AM05 run on La4GePTe2 (P2/m) finished: calculated band gap = 0.0 eV
optB88-vdW run on Ru3As2 (#164) finished: calculated band gap = 0.0 eV
GW (G₀W₀@r2SCAN) run on CdZrO3 (#62), cell parameters taken from CaZrO3 finished: calculated band gap = 3.8 eV
vdW-DF3-opt1 run on CrB-type YGe finished: calculated band gap = 0.0 eV; vs experiment: band gap 0 eV (metallic, no gap)
AM05 run on HfPdPb (#216) finished: calculated band gap = 0.3 eV
r2SCAN run on RuZn2 (#123) finished: calculated band gap = 0.0 eV
optB88-vdW run on Y2B2O4SeS (Cm) finished: calculated band gap = 2.4 eV
HSE06 run on PtBiTe (#31) finished: calculated band gap = 0.0 eV; vs experiment: PtBiTe (pyrite type): band gap 0 eV (a metal, no gap)
PBEsol run on InPS3Se (#1) finished: calculated band gap = 1.9 eV
DD-RSH-CAM run on Cs2SeI4 (#139), biaxial ε∥ = +1.2%, (001) plane finished: calculated band gap = 3.6 eV
HSE06 run on Cu2HgZrSe2Te2 (Fmm2), -1% biaxial strain in the (100) plane finished: calculated band gap = 0.9 eV
TASK run on CdSiN2 (#166), cell parameters taken from CdCN2 finished: calculated band gap = 0.0 eV